Simulation summary

thermal ALD of Mo on Mo(110) from MoO2(acac)2, then O2, then NH3, doses: 10 Pa for 2 s then 100 Pa for 10 s then 100 Pa for 10 s, with 5 s purges, acac: acetylacetonate; a mean-field microkinetic model on optB88-vdW//rev-vdW-DF2 (worse than guessing on published processes) (remark: this model missed its lab check; the model has no sink for the precursor's carbon, so any that stays limits growth; saturation is unsure, as dense layers rebuild the surface; no growth of Mo, with solid C favoured; that may be false, as this functional puts deposition too far uphill); net Mo growth per cycle (200 °C): 0.00 atoms/nm²